compound & space group & case & functional & result \\
\hline
cubic ScHfRu₂ & Fm3̄m, #225 & - & r2SCAN+rVV10 & density 10.81 g/cm³; energy above competing phases -9 meV/atom; cohesive energy 6.83 eV/atom; states at Fermi level 0.42 per eV per atom \\
monoclinic Fe₅RhAl₆ & P2/m, #10 & - & r2SCAN meta-GGA & density 5.96 g/cm³; energy above competing phases 44 meV/atom; cohesive energy 4.55 eV/atom; states at Fermi level 0.42 per eV per atom \\
Y2Ru5Ga9 & I4/mmm & - & r2SCAN meta-GGA & density 8.64 g/cm³; energy above competing phases -32 meV/atom; cohesive energy 4.65 eV/atom; states at Fermi level 0.18 per eV per atom \\
trigonal Ni₂₅Si₉C & P3, #143 & spin-unpolarized & r2SCAN meta-GGA & density 7.81 g/cm³; cohesive energy 5.12 eV/atom; states at Fermi level 0.585 per eV per atom \\
cubic La₂Rh₆B & Fm3̄m, #225 & - & r2SCAN meta-GGA & density 10.33 g/cm³; energy above competing phases 34 meV/atom; cohesive energy 5.81 eV/atom; states at Fermi level 0.81 per eV per atom \\
trigonal BaCoTeO₆ & P312, #149 & - & r2SCAN+U & density 5.38 g/cm³; energy above competing phases 3 meV/atom \\
chalcopyrite CuBSe₂ & - & - & GGA-PBEsol & density 5.83 g/cm³; energy above competing phases 32 meV/atom \\
monoclinic Cu₂CdSiTeS₃ & Cm, #8 & - & r2SCAN meta-GGA & density 4.85 g/cm³; energy above competing phases 59 meV/atom; cohesive energy 3.58 eV/atom \\